formula; case; method; remark; result
reduced-density amorphous InGaZnO4 (ρ = 5.24 g cm⁻³); "O atom (bonded to 4 In; 3.40 Å from the defect) at an O vacancy (charge +2; the missing O was bonded to 1 In, 1 Ga and 1 Zn; nearest metals In at 2.6 Å, Zn at 2.9 Å and Zn at 3.4 Å)"; LAK on r²SCAN geometries; "such values missed their lab check; a learned potential made the glass; includes a lasting rearrangement of the glass"; ¹⁷O NMR quadrupolar coupling parameter C_Q -3.44 MHz
amorphous indium gallium zinc oxide with an atomic ratio of In:Ga:Zn = 1:1:2; "O atom (neighbours Zn at 2.00 Å (which has 5 O), Zn at 2.05 Å (4 O), In at 2.10 Å (5 O), In at 2.12 Å (5 O); H at 2.23 Å; 2.23 Å from the defect) at interstitial H (charge -1; as H on metal; nearest metals Ga at 1.6 Å, Zn at 1.9 Å, Zn at 2.3 Å, In at 3.0 Å and Zn at 3.2 Å)"; LAK on r²SCAN geometries; "such values missed their lab check; a learned potential made the glass; usually not the lowest form at this charge; includes a lasting rearrangement of the glass"; "¹⁷O NMR quadrupolar coupling parameter C_Q 3.03 MHz; quadrupolar asymmetry 0.38"
amorphous In-Ga-O with In:Ga = 2:1; "O atom (bonded to 3 In and 1 Ga; 3.02 Å from the defect) at interstitial H (charge -1; as H on metal; nearest metals In at 1.9 Å, In at 2.0 Å, In at 2.4 Å, Ga at 2.7 Å and Ga at 3.2 Å)"; LAK on r²SCAN geometries; "such values missed their lab check; a learned potential made the glass; usually not the lowest form at this charge"; ¹⁷O NMR quadrupolar coupling parameter C_Q 2.44 MHz
amorphous indium gallium zinc oxide with an atomic ratio of In:Ga:Zn = 1:3:6; "O atom (bonded to 2 In and 2 Zn; 2.76 Å from the defect) at an O vacancy holding one H (charge -1; as H on metal; the missing O was bonded to 1 In and 2 Zn; nearest metals Zn at 1.8 Å, In at 2.1 Å, Zn at 2.8 Å, Zn at 2.8 Å and Zn at 3.0 Å)"; LAK on r²SCAN geometries; "such values missed their lab check; a learned potential made the glass; it may ionize in a larger cell; metals trap two of the electrons, and in HSE06 such forms are almost never as stable as charge +1"; ¹⁷O NMR quadrupolar coupling parameter C_Q -1.97 MHz
amorphous indium gallium zinc oxide with an atomic ratio of In:Ga:Zn = 4:1:1; "O atom (bonded to 3 In and 1 Zn; 3.86 Å from the defect) at interstitial H (charge -1; as H on metal; nearest metals In at 1.7 Å, In at 2.1 Å, In at 3.1 Å, Ga at 3.2 Å and Ga at 3.4 Å)"; r²SCAN; "such values missed their lab check; a learned potential made the glass; usually not the lowest form at this charge"; "¹⁷O NMR quadrupolar coupling parameter C_Q 2.87 MHz; quadrupolar asymmetry 0.25"
amorphous indium gallium zinc oxide with an atomic ratio of In:Ga:Zn = 1:1:4; "O atom (bonded to 1 Ga and 2 Zn; 2.30 Å from the defect) at an O vacancy (charge +2; the missing O was bonded to 1 In and 3 Zn; nearest metals In at 1.6 Å, Zn at 2.5 Å, Zn at 2.5 Å, Zn at 2.7 Å and Ga at 3.0 Å)"; r²SCAN; "such values missed their lab check; a learned potential made the glass"; "¹⁷O NMR quadrupolar coupling parameter C_Q 4.81 MHz; quadrupolar asymmetry 0.56"
amorphous indium gallium zinc oxide with an atomic ratio of In:Ga:Zn = 5:1:6; "O atom (bonded to 3 In and 1 Zn; 3.68 Å from the defect) at an O vacancy (charge 0; the missing O was bonded to 3 In; nearest metals In at 1.3 Å, In at 2.2 Å, In at 3.0 Å, Zn at 3.3 Å and In at 3.3 Å)"; HSE06 on r²SCAN geometries; "such values missed their lab check; a learned potential made the glass; includes a lasting rearrangement of the glass; the sign means little, as η is near 1"; ¹⁷O NMR quadrupolar coupling parameter C_Q -1.48 MHz
amorphous indium gallium zinc oxide with an atomic ratio of In:Ga:Zn = 1:3:2; "O atom (bonded to 2 In and 1 Ga; 3.89 Å from the defect) at an O vacancy (charge 0; the missing O was bonded to 1 In and 2 Ga; nearest metals Ga at 1.5 Å, Ga at 1.6 Å, In at 2.7 Å, Zn at 3.3 Å and In at 3.5 Å)"; LAK on r²SCAN geometries; "such values missed their lab check; a learned potential made the glass"; ¹⁷O NMR quadrupolar coupling parameter C_Q 5.29 MHz
amorphous In-Ga-Zn oxide (In:Ga:Zn = 3:1:2); "O atom (bonded to 1 In, 1 Ga and 2 Zn; 3.38 Å from the defect) at interstitial H (charge -1; as a hydroxyl; nearest metals In at 2.4 Å, In at 2.5 Å, Ga at 2.6 Å, Zn at 2.7 Å and Zn at 2.8 Å)"; LAK on r²SCAN geometries; "such values missed their lab check; a learned potential made the glass; metals trap two of the electrons, and in HSE06 such forms are almost never as stable as charge +1"; ¹⁷O NMR quadrupolar coupling parameter C_Q 2.79 MHz
amorphous indium gallium zinc oxide with an atomic ratio of In:Ga:Zn = 1:2:1; "O atom (bonded to 1 In and 2 Ga; 2.89 Å from the defect) at an O vacancy (charge +2; the missing O was bonded to 2 Ga and 1 Zn; nearest metals Zn at 2.2 Å, Ga at 2.3 Å, Ga at 2.3 Å, Ga at 3.0 Å and Ga at 3.2 Å)"; r²SCAN; "such values missed their lab check; a learned potential made the glass"; "¹⁷O NMR quadrupolar coupling parameter C_Q 6.47 MHz; quadrupolar asymmetry 0.24"
Ga2O3 (amorphous); "O atom (bonded to 4 Ga; 3.18 Å from the defect) at interstitial H (charge +1; as a hydroxyl; nearest metals Ga at 2.4 Å, Ga at 2.5 Å, Ga at 2.6 Å, Ga at 2.6 Å and Ga at 2.7 Å)"; r²SCAN; "such values missed their lab check; a learned potential made the glass"; "¹⁷O NMR quadrupolar coupling parameter C_Q 4.35 MHz; quadrupolar asymmetry 0.33"
amorphous indium gallium zinc oxide with an atomic ratio of In:Ga:Zn = 2:1:1; "O atom (bonded to 2 In and 2 Ga; to 2 In and 1 Ga without the defect; 2.19 Å from the defect) at an O vacancy holding two H (charge +2; as one H on metal and a hydroxyl; the missing O was bonded to 2 Ga and 1 Zn; nearest metals Ga at 1.8 Å, Ga at 1.9 Å, Zn at 2.1 Å, Ga at 2.5 Å and Ga at 3.7 Å)"; LAK on r²SCAN geometries; "such values missed their lab check; a learned potential made the glass"; ¹⁷O NMR quadrupolar coupling parameter C_Q 2.83 MHz
amorphous In-Zn-O with In:Zn = 5:1; "O atom (bonded to 4 In; 3.06 Å from the defect) at interstitial H (charge -1; as a hydroxyl; nearest metals In at 2.7 Å, In at 2.8 Å, In at 2.8 Å, In at 2.8 Å and In at 2.9 Å)"; LAK on r²SCAN geometries; "such values missed their lab check; a learned potential made the glass; metals trap two of the electrons, and in HSE06 such forms are almost never as stable as charge +1; includes a lasting rearrangement of the glass"; ¹⁷O NMR quadrupolar coupling parameter C_Q -1.05 MHz